DFT results

PBEsol on HSE06 geometries gives interstitial C (charge +1; spin moment 1 μB; 0.9 Å into the 4H-SiC from the interface; nearest its centre are C at 0.0 Å, C at 1.5 Å and C at 1.5 Å) in a stack of SiO2 film on (1-100)-oriented 4H-SiC (remark: atoms' shifts narrowly missed their lab check; one small model of the interface; includes a wider rearrangement of the stack; atoms move off their sites) a defect-induced C 1s core-level binding energy shift (initial-state approximation, single atom at 1.5 Å from the defect centre, 3rd highest in value of 3 groups there) of 0.10 eV, a defect-induced initial-state C 1s binding-energy shift for one atom 1.5 Å from the defect center (2nd highest value among 3 site types at that distance) of 1.43 eV, a defect-induced C 1s BE shift without final-state effects (one atom 1.5 Å from the defect center, maximum signed value of the 3 site types there) of 1.62 eV, an initial-state Si 2p BE with the defect minus that without it, for one atom 2.5 Å from the defect center of 1.18 eV, an initial-state O 1s BE with the defect minus that without it, for one atom 2.6 Å from the defect center of 0.86 eV and an average initial-state Si 2p BE shift due to the defect for 2 atoms 2.6 Å from its center of 0.55 eV.